WO2Cl2 on W(110) / RPBE//rev-vdW-DF2 (remark: the same calculation in rev-vdW-DF2 missed its lab check; a pose with a barely broken bond is lower; some starts fell apart, so it may be short-lived) / energy of adsorption (negative = exothermic): -2.31 eV / formation energy referenced to solid W and gas-phase HCl, H2O and H2: -3.30 eV
non-crystalline HfO2 with 6.7 F atoms per square nanometre, reaction HfBr* + F* + HBr(g) → HfBr2* + HF(g) at a top Hf atom (originally bonded to 5 F and 1 O), surface area of 1.19 nm² per cell / HSE06-D3(BJ)//r2SCAN+rVV10 (remark: not checked against measurements; a state may be metastable; one patch of a glass that a learned potential made; the surface is metastable, as it has a lower form) / energy of reaction for ligand uptake: 0.12 eV
(Mg, Nb)-codoped w-GaN with Mg on 4.17% and Nb on 2.08% of cation sites, 0 GPa, Ga45Mg2NbN48 quasirandom supercell, single configuration / PBEsol (remark: not checked against measurements) / cell length a: 3.196 angstrom / unit-cell edge c: 5.194 angstrom
non-crystalline InGaZnO4, O atom (bonded to 1 In, 2 Ga and 1 Zn; 3.28 Å from the defect) at an O vacancy (charge 0; the missing O was bonded to 1 In, 1 Ga and 1 Zn; nearest metals Ga at 1.8 Å, In at 2.1 Å, Zn at 2.4 Å, Ga at 2.8 Å and Ga at 3.2 Å) / LAK on r2SCAN geometries (remark: such values missed their lab check; a learned potential made the glass; it may ionize in a larger cell; the sign means little, as η is near 1) / C_Q (e²qQ/h) of ¹⁷O: -1.35 MHz